| Crystal | Space group | Case | Theory | Remark | A_iso(⁵⁷Fe) [MHz] | Anisotropic ⁵⁷Fe hyperfine coupling constant b (A∥ = a + 2b) [MHz] |
|---|---|---|---|---|---|---|
| beta-Ga2O3 | C2/m | substitutional Fe on the Ga site adjacent to substitutional Mg on the Ga site, charge +1, spin 3/2, on the Ga site with 6 O at a mean 2.00 Å and the Ga site with 6 O at a mean 2.00 Å, about C1 symmetry, nucleus: Fe with 6 O at 1.75 to 1.98 Å, part of the defect and with the most spin | hybrid DFT (HSE06) | transition-metal guests' couplings missed their lab check; the ground state is unsure; the orbital term is left out, and may be large | -14.5 | 0.45 |
| AlN | - | substitutional Fe on the Al site, charge -1, spin 2, about Cs symmetry, nucleus: Fe with 4 N at 2.02 to 2.08 Å, part of the defect and with the most spin | DD-PBE0 on HSE06 geometries | transition-metal guests' couplings missed their lab check; the orbital term is left out, and may be large | -14.2 | 5.73 |